First-principles data

| formula | space group | method | nearest neighbours (Pu–F) [Å] | nearest neighbours (Ba–F) [Å] | nearest neighbours (K–F) [Å] |
|---|---|---|---|---|---|
| K2BaPuF8 | I-4m2 | DFT (r2SCAN) | 2.28 | 2.65 | 2.68 |